DFT results

Calculations on Rb4Sn3GeSb2Bi2 in Cm with DFT (r2SCAN) yield a formation enthalpy of -0.35 eV per atom.
Calculations on Li2CdPbBr6 in R3 with DFT (r2SCAN) yield a formation enthalpy of -1.42 eV per atom.
With DFT (PBEsol), we obtain for ZnCd3SSe2Te in Amm2 a formation enthalpy of -0.50 eV per atom.
Calculations on Zn4CuSi in P4/mmm with r2SCAN+SOC yield a formation enthalpy of 0.08 eV per atom.
Calculations on GeN3Cl in P21/m with DFT (PBEsol) yield a formation enthalpy of 0.10 eV per atom.
Calculations on NaMg2AlSe4 in I-42m with PET-MAD-S 1.6 (machine-learned potential) yield a formation enthalpy of -1.34 eV per atom.
Calculations on Y2CuAl in Fm-3m with MS-PBEl yield a formation enthalpy of -0.31 eV per atom.
With DFT (LDA), we obtain for HfRuBr6 in P-31m a formation enthalpy of -1.27 eV per atom.